Relaxed structures from a DFT study of these cases, among others:
- tricarbonyl(trimethylenemethane)ruthenium adsorbed on a full inhibitor layer of butanethiol (bound by BuSH + OH* → C4H9S* + H2O; 5.7 per nm²) on wurtzite CoO(0001) with 5.7 bridging OH per nm² (a model of cobalt's native oxide)
- the reaction [C4H9S]* + Ru(tmm)(CO)3 → [C4H9S]Ru(tmm)(CO)2* + CO (Ru(tmm)(CO)3 = tricarbonyl(trimethylenemethane)ruthenium) at a full inhibitor layer of butanethiol (bound by BuSH + OH* → C4H9S* + H2O; 5.7 per nm²) on wurtzite CoO(0001) with 5.7 bridging OH per nm² (a model of cobalt's native oxide)
- the reaction Ru(tmm)(CO)3 → C7H5O3Ru* + H* (by C-H scission; Ru(tmm)(CO)3 = tricarbonyl(trimethylenemethane)ruthenium) at a full inhibitor layer of butanethiol (bound by BuSH + OH* → C4H9S* + H2O; 5.7 per nm²) on wurtzite CoO(0001) with 5.7 bridging OH per nm² (a model of cobalt's native oxide)
- the reaction Ru(tmm)(CO)3 → Ru(tmm)(CO)2* + CO (Ru(tmm)(CO)3 = tricarbonyl(trimethylenemethane)ruthenium) at a full inhibitor layer of butanethiol (bound by BuSH + OH* → C4H9S* + H2O; 5.7 per nm²) on wurtzite CoO(0001) with 5.7 bridging OH per nm² (a model of cobalt's native oxide)
- tricarbonyl(trimethylenemethane)ruthenium adsorbed on a full inhibitor layer of butanethiol (bound by BuSH + OH* → C4H9S* + H2O; 5.7 per nm²), less one molecule per cell, on wurtzite CoO(0001) with 5.7 bridging OH per nm² (a model of cobalt's native oxide)
- the reaction O-H* + Ru(tmm)(CO)3 → O-Ru(CO)3(tmm·H)* (Ru(tmm)(CO)3 = tricarbonyl(trimethylenemethane)ruthenium) at a full inhibitor layer of butanethiol (bound by BuSH + OH* → C4H9S* + H2O; 5.7 per nm²), less one molecule per cell, on wurtzite CoO(0001) with 5.7 bridging OH per nm² (a model of cobalt's native oxide)
- the reaction Ru(tmm)(CO)3 → Ru(tmm)(CO)2* + CO (Ru(tmm)(CO)3 = tricarbonyl(trimethylenemethane)ruthenium) at a full inhibitor layer of butanethiol (bound by BuSH + OH* → C4H9S* + H2O; 5.7 per nm²), less one molecule per cell, on wurtzite CoO(0001) with 5.7 bridging OH per nm² (a model of cobalt's native oxide)
- the reaction Ru(tmm)(CO)3 → C7H5O3Ru* + H* (by C-H scission, and then H2O leaves to the gas; Ru(tmm)(CO)3 = tricarbonyl(trimethylenemethane)ruthenium) at a full inhibitor layer of butanethiol (bound by BuSH + OH* → C4H9S* + H2O; 5.7 per nm²), less one molecule per cell, on wurtzite CoO(0001) with 5.7 bridging OH per nm² (a model of cobalt's native oxide)

They can include metastable forms and reference structures, such as a clean host or a free molecule. Learned potentials proposed many of the starting structures, and made any amorphous part.

A slab (C28Co48H72O49S7), relaxed in r2SCAN+rVV10 with the first 40 atoms held:
204
Lattice="12.7368 0 0 -6.3684 11.0304 0 0 0 27.5" pbc="T T F"
H 1.754 0.906 6
H 8.122 0.905 6.001
H 0.161 3.662 6
H 6.529 3.664 6.001
H -1.429 6.42 6.001
H 4.937 6.42 6
H -3.023 9.176 6.001
H 3.343 9.177 6.001
O 1.616 0.841 6.953
O 7.983 0.842 6.953
O 4.662 0.851 7.036
O 11.029 0.853 7.035
O 0.023 3.599 6.952
O 3.07 3.609 7.035
O 6.391 3.6 6.953
O 9.437 3.61 7.036
O -1.568 6.356 6.953
O 1.477 6.366 7.035
O 4.799 6.357 6.953
O 7.845 6.368 7.035
O -3.161 9.113 6.953
O -0.115 9.124 7.035
O 3.206 9.114 6.953
O 6.253 9.125 7.036
Co -0.131 1.685 7.573
Co 6.237 1.686 7.574
Co -1.722 4.443 7.574
Co 4.645 4.444 7.574
Co -3.314 7.199 7.574
Co 3.053 7.201 7.574
Co -4.906 9.958 7.574
Co 1.461 9.959 7.574
Co 3.227 1.888 7.74
Co 9.595 1.89 7.74
Co 1.635 4.645 7.739
Co 8.002 4.647 7.74
Co 0.044 7.403 7.741
Co 6.411 7.405 7.739
Co -1.549 10.16 7.74
Co 4.818 10.162 7.739
O -0.093 1.841 9.53
O 6.288 1.872 9.521
O -1.63 4.55 9.539
O 4.743 4.608 9.544
O -3.231 7.328 9.53
O 3.144 7.358 9.543
O -4.761 10.141 9.51
O 1.568 10.114 9.549
O 3.152 1.821 9.687
O 9.504 1.796 9.688
O 1.615 4.591 9.668
O 8.018 4.604 9.675
O 6.271 7.329 9.673
O -0.143 7.377 9.668
O -1.63 10.108 9.684
O 4.702 10.077 9.683
Co 1.496 0.935 10.192
Co 7.844 0.926 10.216
Co -0.029 3.676 10.2
Co 6.356 3.712 10.167
Co 1.51 6.476 10.174
Co -3.229 9.146 10.228
Co 6.374 9.211 10.187
Co 4.762 0.92 10.338
Co 11.109 0.893 10.328
Co 3.199 3.667 10.326
Co -1.704 6.362 10.28
Co 4.675 6.412 10.315
Co 7.914 6.464 10.287
Co -0.016 9.229 10.329
Co 3.099 9.157 10.315
Co 9.563 3.634 10.368
O 1.421 0.994 12.14
O 0.219 3.71 12.114
O 6.57 3.799 12.08
O 1.342 6.559 12.1
O 6.525 9.315 12.101
O 7.724 0.998 12.16
O -1.695 6.149 12.21
O 7.784 6.559 12.219
O -3.201 8.993 12.16
O 11.083 0.806 12.294
O 4.733 0.882 12.286
O 9.578 3.528 12.331
O 3.236 3.634 12.294
O 4.667 6.375 12.288
O 3.132 9.096 12.291
O 0.001 9.307 12.281
Co -0.276 7.406 12.715
Co -4.591 10.185 12.719
Co 1.71 4.763 12.8
Co 6.203 7.491 12.842
Co 9.418 1.665 12.932
Co 3.054 1.779 12.877
Co -0.127 1.889 12.867
Co 6.217 2.016 12.863
Co -1.47 4.344 12.931
Co 4.901 4.519 12.877
Co 8.101 4.741 12.864
Co 2.977 7.25 12.934
Co 4.81 9.967 12.889
Co 1.595 10.215 12.876
Co -1.728 10.028 13.035
Co -3.246 7.191 13.07
O -1.589 8.172 14.035
S 3.105 0.153 14.573
S 9.031 0.133 14.747
S -0.564 3.138 14.708
S 5.754 3.412 14.683
S 5.661 8.795 14.658
S 9.134 5.546 14.805
S 2.525 5.834 14.753
H 0.107 6.061 14.919
H -1.583 8.048 14.987
H 0.907 0.043 15.559
H 6.802 0.531 15.629
H 3.557 3.021 15.56
H 6.908 6.061 15.612
C 0.939 6.178 15.622
H 0.819 8.327 15.586
H 7.817 1.96 15.771
H 10.076 2.813 15.84
H 3.563 8.479 15.783
C 7.802 0.877 15.905
C -4.459 10.88 15.946
C 4.555 3.032 16.003
C 7.915 6.265 15.983
H 8.053 7.349 16.001
C 11.118 2.639 16.115
C 4.604 8.343 16.077
H -4.4 9.812 16.173
H 11.257 1.567 16.274
H 0.838 5.358 16.338
H 4.763 7.282 16.286
C 0.82 7.515 16.326
H 4.772 2.028 16.373
H -1.284 7.084 16.576
H 4.546 5.064 16.66
H -1.009 9.613 16.747
H 2.125 1.758 16.883
H 1.684 7.687 16.976
H 4.751 10.256 17.012
C 4.627 4.069 17.11
H -1.409 4.513 17.12
C 2.188 0.704 17.166
C -0.47 7.546 17.154
C 8.131 0.511 17.339
C -1.244 3.452 17.343
H 7.894 4.594 17.318
C 4.958 9.211 17.27
C 8.111 5.669 17.365
H 3.21 0.53 17.522
H -0.171 3.338 17.544
H 6.034 9.141 17.458
H 1.731 10.453 17.458
H 9.159 0.815 17.563
H 2.553 3.849 17.589
H 5.602 4.016 17.608
C -0.88 8.942 17.604
H 9.164 5.757 17.658
H 0.174 0.569 17.9
H -0.346 6.894 18.026
H 6.152 0.844 18.124
C 3.508 3.886 18.127
H 6.187 6.307 18.086
H 7.185 2.259 18.156
H -1.822 8.923 18.158
C 1.188 0.416 18.283
C 7.178 1.176 18.328
H 3.123 8.867 18.344
H -0.122 9.383 18.255
H 9.627 3.135 18.365
C 7.231 6.333 18.418
H 7.499 7.394 18.496
C 4.201 8.833 18.537
H 3.621 2.916 18.622
C 10.699 3.064 18.584
H -5.119 10.387 18.557
H 3.239 5.957 18.679
H 10.897 2.013 18.827
H 4.435 7.797 18.801
C 3.453 5 19.161
H 1.31 2.338 19.283
C 1.395 1.276 19.522
H 4.312 10.788 19.468
H -1.905 4.992 19.56
H 7.069 4.612 19.726
H 4.403 5.098 19.692
C 4.541 9.747 19.707
C 7.543 0.881 19.776
C -1.698 3.942 19.78
C 7.356 5.666 19.781
H 2.672 4.819 19.904
H 2.385 1.114 19.957
H 8.541 1.261 20.009
H -0.638 3.862 20.035
H 5.605 9.69 19.95
H 1.182 10.835 19.968
H 8.386 5.705 20.143
H 0.651 1.046 20.289
H 6.838 1.339 20.472
H 6.72 6.147 20.527
H 3.977 9.481 20.604
H 10.461 3.665 20.664

A slab (C35Co48H78O52RuS7), relaxed in r2SCAN+rVV10 with the first 40 atoms held:
221
Lattice="12.7368 0 0 -6.3684 11.0304 0 0 0 32.5" pbc="T T F"
H 1.754 0.906 6.001
H 8.122 0.905 6.001
H 0.161 3.662 6
H 6.529 3.664 6.001
H -1.429 6.42 6.001
H 4.937 6.42 6.001
H -3.023 9.176 6.001
H 3.343 9.177 6.001
O 1.616 0.841 6.953
O 7.983 0.842 6.953
O 4.662 0.851 7.036
O 11.029 0.853 7.035
O 0.023 3.599 6.952
O 3.07 3.609 7.035
O 6.391 3.6 6.953
O 9.437 3.61 7.036
O -1.568 6.356 6.953
O 1.477 6.366 7.036
O 4.799 6.357 6.953
O 7.845 6.368 7.035
O -3.161 9.113 6.953
O -0.115 9.124 7.035
O 3.206 9.114 6.953
O 6.253 9.125 7.036
Co -0.131 1.685 7.573
Co 6.237 1.686 7.574
Co -1.722 4.443 7.574
Co 4.645 4.444 7.574
Co -3.314 7.199 7.574
Co 3.053 7.201 7.574
Co -4.906 9.958 7.574
Co 1.461 9.959 7.574
Co 3.227 1.888 7.74
Co 9.595 1.89 7.74
Co 1.635 4.645 7.739
Co 8.002 4.647 7.74
Co 0.044 7.403 7.741
Co 6.411 7.405 7.739
Co -1.549 10.16 7.74
Co 4.818 10.162 7.739
O -0.119 1.87 9.517
O 6.314 1.878 9.526
O -1.666 4.609 9.541
O 4.737 4.595 9.534
O -3.23 7.34 9.54
O 3.144 7.355 9.548
O -4.758 10.157 9.501
O 1.565 10.09 9.564
O 3.13 1.814 9.664
O 9.499 1.783 9.687
O 1.612 4.604 9.667
O 7.962 4.575 9.678
O -0.139 7.342 9.683
O 6.281 7.321 9.666
O -1.547 10.101 9.695
O 4.707 10.085 9.68
Co 7.847 0.904 10.236
Co 1.468 0.958 10.17
Co -0.057 3.712 10.158
Co 1.519 6.476 10.232
Co -3.207 9.187 10.153
Co 6.378 9.21 10.163
Co 4.758 0.948 10.276
Co 11.111 0.898 10.344
Co 9.539 3.634 10.325
Co 3.197 3.658 10.311
Co 6.311 3.701 10.257
Co -1.704 6.391 10.341
Co 4.683 6.388 10.301
Co 7.909 6.435 10.262
Co 3.115 9.156 10.318
Co 0.033 9.159 10.384
O 1.364 1.022 12.095
O 0.106 3.814 12.065
O -3.121 9.141 12.104
O 6.534 9.261 12.066
O 4.669 0.928 12.223
O 7.741 0.954 12.185
O 6.401 3.779 12.174
O 4.701 6.318 12.246
O 7.822 6.476 12.208
O 1.401 6.58 12.166
O 11.115 0.823 12.302
O 3.191 3.556 12.251
O 9.558 3.553 12.273
O -1.752 6.3 12.324
O 3.172 9.147 12.299
O 0.082 9.147 12.375
Co 1.699 4.704 12.731
Co -1.556 10.105 12.714
Co -4.673 10.225 12.728
Co -0.145 1.979 12.848
Co -3.301 7.346 12.823
Co 6.21 7.407 12.798
Co 2.997 1.746 12.935
Co 9.439 1.706 12.917
Co 6.211 1.936 12.907
Co 7.984 4.633 12.913
Co 3.081 7.29 12.854
Co 4.866 9.975 12.939
Co -1.572 4.425 12.966
Co 1.651 10.209 12.979
Co -0.176 7.296 13.064
Co 4.759 4.424 13.171
S 3.07 5.562 14.485
S 2.708 0.156 14.636
C -3.599 7.686 14.625
S 5.782 8.692 14.602
O -0.633 10.657 14.597
S 9.287 0.192 14.749
S -0.454 3.321 14.664
S 5.709 3.027 14.812
O -0.796 7.208 14.919
S 8.877 4.717 14.964
H -1.31 6.405 15.085
H 0.484 0.653 15.474
C -0.718 9.902 15.498
O -3.94 7.998 15.665
C 1.382 0.203 15.902
H 10.399 2.793 16.036
H 2.324 3.867 15.95
H 7.34 6.3 15.975
H 1.788 7.449 15.981
H 3.865 8.22 15.954
H 4.873 1.215 16.134
H 8.372 1.996 16.054
C 2.377 4.951 16.065
H 1.347 5.306 16.103
C 4.935 8.096 16.095
H -5.203 10.183 16.089
C 8.443 0.919 16.225
C -1.263 2.802 16.21
H 5.143 7.027 16.164
H 7.427 0.522 16.267
C 4.875 2.295 16.268
H 3.834 2.612 16.26
H 6.951 4.627 16.341
C 7.771 5.344 16.274
H -0.923 1.786 16.414
H 2.053 9.224 16.354
C 1.532 8.307 16.589
Ru -0.651 8.53 16.701
H 1.809 1.975 17.058
H -1.306 4.741 17.113
H 4.245 5.185 17.092
C 1.828 0.885 17.183
H 5.238 9.906 17.2
C -0.901 3.748 17.342
C 3.182 5.366 17.281
C 5.428 8.836 17.325
H 2.865 0.604 17.384
H 10.232 0.95 17.43
H 0.187 3.847 17.387
H 3.077 6.44 17.433
H 6.516 8.721 17.396
C 9.202 0.597 17.507
H 6.634 2.577 17.479
H -3.376 6.121 17.51
C 5.551 2.672 17.581
C 8.49 5.462 17.606
H 0.412 6.052 17.601
C -2.316 8.728 17.572
H 2.903 10.544 17.638
H 5.363 3.723 17.812
H 8.878 4.476 17.885
C 0.981 8.125 17.894
H -0.084 0.661 18.148
C 0.182 6.972 18.111
H 0.866 10.262 18.244
O -3.193 8.97 18.284
C 0.971 0.473 18.374
H 7.242 6.991 18.437
C 0.382 9.321 18.433
H 3.069 3.589 18.493
C 2.746 4.631 18.546
H -5.306 10.425 18.505
H 5.382 0.768 18.574
H 10.245 3.112 18.624
H 1.655 4.605 18.591
C 4.782 8.331 18.609
H 3.701 8.509 18.57
C 8.548 1.209 18.742
H 3.973 1.773 18.733
C 5.064 1.804 18.74
H 8.568 2.301 18.668
C -1.418 3.277 18.695
H 6.666 5.36 18.739
C 7.569 5.982 18.703
H 4.907 7.246 18.662
H 7.489 0.953 18.763
H -0.977 2.305 18.927
H -0.349 6.884 19.049
H -0.16 9.252 19.37
H 1.331 2.257 19.571
C 1.354 1.168 19.673
H -1.65 5.196 19.666
C -1.145 4.244 19.837
C 3.263 5.283 19.821
H 4.353 5.362 19.818
H 5.252 10.05 19.848
H 2.86 6.294 19.923
H 6.436 8.748 19.948
C 5.368 8.964 19.863
C 9.196 0.751 20.039
H 2.361 0.883 19.984
H -0.078 4.447 19.951
H 10.257 1.008 20.066
C 5.53 2.309 20.1
H 6.613 2.439 20.134
C 8.227 6.005 20.075
H -3.636 6.662 20.075
H 2.748 10.696 20.144
H 5.08 3.277 20.325
H 8.56 5.005 20.368
H 0.671 0.896 20.481
H 2.972 4.711 20.705
H -1.51 3.841 20.785
H 7.539 6.367 20.842
H 4.876 8.588 20.763
H 8.719 1.208 20.908
H 5.25 1.619 20.898

A slab (C34Co48H78O51RuS7), relaxed in r2SCAN+rVV10 with the first 40 atoms held:
219
Lattice="12.7368 0 0 -6.3684 11.0304 0 0 0 32.5" pbc="T T F"
H 1.754 0.906 6.001
H 8.122 0.905 6.001
H 0.161 3.662 6
H 6.529 3.664 6.001
H -1.429 6.42 6.001
H 4.937 6.42 6.001
H -3.023 9.176 6.001
H 3.343 9.177 6.001
O 1.616 0.841 6.953
O 7.983 0.842 6.953
O 4.662 0.851 7.036
O 11.029 0.853 7.035
O 0.023 3.599 6.952
O 3.07 3.609 7.035
O 6.391 3.6 6.953
O 9.437 3.61 7.036
O -1.568 6.356 6.953
O 1.477 6.366 7.036
O 4.799 6.357 6.953
O 7.845 6.368 7.035
O -3.161 9.113 6.953
O -0.115 9.124 7.035
O 3.206 9.114 6.953
O 6.253 9.125 7.036
Co -0.131 1.685 7.573
Co 6.237 1.686 7.574
Co -1.722 4.443 7.574
Co 4.645 4.444 7.574
Co -3.314 7.199 7.574
Co 3.053 7.201 7.574
Co -4.906 9.958 7.574
Co 1.461 9.959 7.574
Co 3.227 1.888 7.74
Co 9.595 1.89 7.74
Co 1.635 4.645 7.739
Co 8.002 4.647 7.74
Co 0.044 7.403 7.741
Co 6.411 7.405 7.739
Co -1.549 10.16 7.74
Co 4.818 10.162 7.739
O -0.111 1.845 9.519
O 6.312 1.874 9.522
O -1.656 4.579 9.538
O 4.738 4.609 9.537
O -3.227 7.362 9.539
O 3.15 7.361 9.546
O -4.734 10.122 9.522
O 1.564 10.086 9.563
O 3.118 1.816 9.662
O 9.494 1.78 9.685
O 1.622 4.589 9.663
O 7.981 4.587 9.669
O -0.129 7.337 9.672
O 6.235 7.346 9.655
O -1.606 10.079 9.715
O 4.701 10.081 9.683
Co 1.473 0.926 10.177
Co 7.845 0.899 10.233
Co -0.042 3.69 10.152
Co 6.321 3.708 10.214
Co 1.531 6.466 10.204
Co 7.885 6.468 10.186
Co 6.376 9.221 10.185
Co 4.747 0.943 10.256
Co 11.105 0.892 10.341
Co 9.542 3.626 10.331
Co 3.207 3.655 10.315
Co -1.709 6.383 10.299
Co 4.671 6.395 10.334
Co -3.228 9.152 10.311
Co 3.113 9.152 10.334
Co 0.012 9.162 10.35
O 1.373 1.001 12.102
O 0.161 3.773 12.058
O 6.451 3.808 12.123
O 1.432 6.556 12.131
O 7.728 6.551 12.107
O 6.521 9.313 12.091
O 7.729 0.933 12.179
O 4.676 0.96 12.203
O -1.753 6.252 12.246
O 11.084 0.828 12.3
O 9.512 3.545 12.291
O 3.246 3.576 12.261
O 4.691 6.335 12.289
O -3.156 9.052 12.316
O 0.047 9.147 12.341
O 3.165 9.134 12.321
Co 1.73 4.699 12.734
Co -1.587 10.122 12.672
Co -0.147 1.95 12.841
Co 8.011 4.742 12.797
Co 6.179 7.476 12.816
Co -4.671 10.228 12.832
Co 9.407 1.684 12.923
Co 2.997 1.76 12.91
Co 6.229 1.982 12.878
Co -1.55 4.395 12.873
Co -3.365 7.186 12.938
Co -0.183 7.271 12.939
Co 3.058 7.279 12.912
Co 4.855 9.993 12.959
Co 1.622 10.177 12.972
Co 4.816 4.454 13.148
S 3.037 5.556 14.544
O -0.593 10.895 14.488
S -0.57 3.306 14.628
S 2.694 0.294 14.697
S 9.065 5.647 14.698
S 5.801 8.761 14.662
S 9.241 0.163 14.763
S 5.962 3.215 14.774
O -0.682 7.012 14.796
H -1.43 6.398 14.867
C -0.807 9.952 15.166
H 0.715 1.294 15.676
H 6.948 5.542 15.824
H 3.797 8.404 15.928
C 1.431 0.541 16.008
H 10.191 3.173 15.969
H 2.074 3.941 15.991
H 1.171 5.441 16.037
C 7.879 6.07 16.04
H 7.695 7.142 16.004
H 8.396 1.959 16.122
C -1.514 2.844 16.116
C 2.179 5.025 16.082
C 4.851 8.191 16.111
H -5.455 10.616 16.088
H 7.353 0.551 16.229
C 8.395 0.875 16.245
H 5.043 1.501 16.182
H 11.238 1.756 16.187
C 5.079 2.589 16.244
H 4.05 2.949 16.188
H 4.973 7.107 16.165
H 1.581 7.473 16.309
Ru -0.956 8.536 16.295
H 1.75 9.283 16.519
C -2.802 8.663 16.63
C 1.196 8.385 16.741
O -3.862 8.868 17.043
H -0.89 4.593 17.148
C 2.085 0.918 17.33
H 2.345 1.981 17.326
C -0.891 3.515 17.329
H 3.951 5.057 17.298
C 2.917 5.412 17.35
H 5.199 9.952 17.285
H 3.028 0.372 17.44
H 0.158 3.209 17.409
H 8.51 4.54 17.394
C 8.468 5.636 17.372
H -3.231 5.986 17.439
H 2.972 6.499 17.429
H 6.439 8.725 17.439
C 5.358 8.871 17.371
C 9.08 0.46 17.541
H 10.138 0.724 17.498
H 6.81 2.757 17.5
C 5.759 3.051 17.523
H 5.759 4.145 17.561
H -0.08 6.222 17.654
H 2.686 10.404 17.65
C 0.345 8.327 17.887
C -0.464 7.163 18.016
H 0.115 10.488 17.98
C -0.383 9.544 18.144
H 0.233 1.123 18.423
C 1.19 0.596 18.521
H 6.648 5.819 18.518
H 7.67 7.241 18.547
H -5.414 10.56 18.492
C -1.62 3.22 18.633
H 10.098 3.606 18.56
H 2.268 3.761 18.568
C 2.238 4.854 18.596
H 1.181 5.118 18.582
C 7.691 6.148 18.578
C 4.699 8.346 18.641
H 3.621 8.544 18.609
H 5.094 1.399 18.734
H 8.594 2.176 18.748
H 4.804 7.258 18.675
H 7.367 0.941 18.756
C 8.448 1.093 18.776
H 11.029 2.138 18.762
C 5.087 2.495 18.774
H 4.033 2.782 18.768
H -1.207 7.123 18.803
H -1.133 9.543 18.927
H -0.848 4.894 19.787
C 1.834 0.929 19.86
H 2.056 1.995 19.95
C -0.945 3.808 19.864
H 3.926 5.175 19.926
C 2.852 5.368 19.889
C 8.306 5.686 19.892
C 5.305 8.949 19.901
H 5.241 10.039 19.885
H 2.776 0.388 19.98
H 0.057 3.395 19.999
H 8.325 4.595 19.959
H -3.399 6.038 19.982
H 2.706 6.447 19.98
H 6.362 8.685 19.988
C 9.002 0.526 20.074
C 5.731 2.972 20.07
H 5.77 4.063 20.111
H 2.468 10.477 20.126
H 10.077 0.698 20.159
H 6.755 2.61 20.166
H 1.183 0.656 20.694
H -1.521 3.59 20.766
H 2.397 4.894 20.761
H 7.748 6.061 20.753
H 4.795 8.597 20.8
H 8.525 0.98 20.945
H 5.17 2.627 20.941

A slab (C28Co48H72O49S7), relaxed in r2SCAN+rVV10 with the first 40 atoms held:
204
Lattice="12.7368 0 0 -6.3684 11.0304 0 0 0 27.5" pbc="T T F"
H 1.754 0.906 6
H 8.122 0.905 6.001
H 0.161 3.662 6
H 6.529 3.664 6.001
H -1.429 6.42 6.001
H 4.937 6.42 6
H -3.023 9.176 6.001
H 3.343 9.177 6.001
O 1.616 0.841 6.953
O 7.983 0.842 6.953
O 4.662 0.851 7.036
O 11.029 0.853 7.035
O 0.023 3.599 6.952
O 3.07 3.609 7.035
O 6.391 3.6 6.953
O 9.437 3.61 7.036
O -1.568 6.356 6.953
O 1.477 6.366 7.035
O 4.799 6.357 6.953
O 7.845 6.368 7.035
O -3.161 9.113 6.953
O -0.115 9.124 7.035
O 3.206 9.114 6.953
O 6.253 9.125 7.036
Co -0.131 1.685 7.573
Co 6.237 1.686 7.574
Co -1.722 4.443 7.574
Co 4.645 4.444 7.574
Co -3.314 7.199 7.574
Co 3.053 7.201 7.574
Co -4.906 9.958 7.574
Co 1.461 9.959 7.574
Co 3.227 1.888 7.74
Co 9.595 1.89 7.74
Co 1.635 4.645 7.739
Co 8.002 4.647 7.74
Co 0.044 7.403 7.741
Co 6.411 7.405 7.739
Co -1.549 10.16 7.74
Co 4.818 10.162 7.739
O -0.108 1.841 9.531
O 6.288 1.87 9.522
O -1.64 4.556 9.541
O 4.756 4.601 9.543
O -3.232 7.335 9.532
O 3.153 7.35 9.539
O -4.759 10.146 9.511
O 1.573 10.108 9.546
O 3.147 1.822 9.685
O 9.506 1.789 9.691
O 1.611 4.59 9.665
O 8.011 4.597 9.679
O 6.282 7.34 9.671
O -0.155 7.367 9.664
O -1.638 10.103 9.681
O 4.709 10.088 9.685
Co 1.485 0.941 10.187
Co 7.843 0.921 10.211
Co -0.039 3.678 10.191
Co 6.358 3.702 10.196
Co 1.506 6.479 10.157
Co -3.236 9.148 10.246
Co 6.378 9.22 10.195
Co 4.757 0.917 10.326
Co 3.2 3.671 10.315
Co -1.715 6.363 10.296
Co 4.694 6.407 10.302
Co 7.917 6.461 10.284
Co -0.019 9.22 10.307
Co 3.112 9.154 10.302
Co 11.106 0.894 10.364
Co 9.56 3.628 10.368
O 1.399 1.02 12.131
O 0.2 3.734 12.105
O 6.581 3.76 12.115
O 1.333 6.578 12.079
O 6.516 9.326 12.11
O 7.709 0.971 12.154
O -1.724 6.162 12.232
O 7.793 6.552 12.215
O -3.217 9.028 12.184
O 11.075 0.815 12.337
O 4.719 0.871 12.274
O 9.582 3.513 12.333
O 3.232 3.656 12.28
O 4.721 6.353 12.269
O 3.161 9.072 12.274
O -0.01 9.294 12.255
Co -0.291 7.403 12.723
Co -4.62 10.218 12.747
Co 3.049 1.8 12.849
Co 1.691 4.78 12.78
Co 6.225 7.497 12.848
Co 1.603 10.17 12.823
Co 9.383 1.655 12.939
Co -0.133 1.932 12.881
Co 6.206 1.98 12.892
Co -1.477 4.355 12.947
Co 4.91 4.498 12.889
Co 8.119 4.733 12.857
Co 3.02 7.213 12.865
Co 4.818 9.963 12.93
Co -1.71 10.038 13.025
Co -3.268 7.233 13.091
O -1.573 8.204 14.059
S 3.03 0.211 14.559
S 9.021 0.044 14.699
S 5.691 3.37 14.727
S 2.545 5.812 14.684
S 5.702 8.775 14.694
S -0.574 3.183 14.752
S 9.143 5.593 14.806
H 0.182 6.225 15.042
H -1.578 8.059 15.01
H 6.849 5.864 15.538
H 1.165 7.637 15.479
H 0.864 0.349 15.601
H 6.799 0.413 15.618
H 3.534 2.732 15.619
C 1.097 6.546 15.551
H 9.984 2.796 15.676
H 3.592 8.453 15.791
H 11.06 1.419 15.941
C 1.877 0.271 15.997
C 7.814 0.486 16.017
C 10.992 2.508 15.985
C 4.424 3.207 16.038
C 7.821 6.049 15.999
C 4.619 8.175 16.04
H 4.68 7.084 16.051
H 7.901 7.117 16.207
H 7.984 1.532 16.287
H 4.152 4.238 16.275
H -4.608 9.197 16.336
H 2.113 1.198 16.526
H -2.224 9.808 16.781
H 1.506 9.559 16.9
C -4.351 10.097 16.904
H 7.934 4.168 17.011
H 1.027 5.001 17.026
C 1.053 6.096 16.998
H 5.003 1.415 17.07
H -1.072 6.331 17.21
C 1.649 10.602 17.213
C 4.913 2.485 17.279
C 7.974 5.233 17.269
H 4.948 9.853 17.339
C -1.461 3.016 17.388
H -1.598 4.102 17.413
C 5.033 8.759 17.377
H 5.918 2.838 17.537
H 1.974 6.405 17.507
H 2.692 10.679 17.541
H -0.413 2.823 17.649
H 6.09 8.539 17.555
C -2.987 9.942 17.556
H 8.967 5.411 17.702
C -0.161 6.659 17.727
H -0.152 7.755 17.66
H -5.111 10.194 17.69
H 5.917 5.29 17.882
H -3.123 7.829 18.037
H 9.316 2.5 18.106
H -0.316 10.762 18.067
H -2.737 10.874 18.072
H 2.968 2.377 18.205
C 6.897 5.552 18.299
H 10.529 1.268 18.391
C 10.358 2.351 18.41
H 3.147 8.428 18.363
C 0.721 10.921 18.379
C 3.977 2.722 18.463
H 6.874 6.633 18.479
C 4.206 8.21 18.534
C -2.945 8.783 18.542
H 7.173 0.955 18.626
H 3.886 3.803 18.627
H 4.296 7.118 18.552
H -1.976 8.718 19.041
C -0.201 6.227 19.186
H -0.202 5.138 19.264
H -3.711 8.899 19.314
H 0.924 9.017 19.401
H 7.225 3.745 19.451
H 4.508 0.967 19.637
C 7.125 4.821 19.614
C 1.017 10.085 19.616
H -1.091 6.599 19.699
H 0.676 6.594 19.726
C 4.437 2.051 19.751
C 10.556 2.879 19.824
H 10.357 3.952 19.87
C 4.646 8.786 19.873
H 4.566 9.876 19.874
H 5.423 2.411 20.05
H 2.034 10.261 19.974
H 8.046 5.163 20.093
H 5.689 8.533 20.082
H -1.154 2.72 20.163
H 6.303 4.979 20.316
H 0.329 10.321 20.43
H 9.889 2.386 20.533
H 3.746 2.253 20.572
H 4.038 8.407 20.697
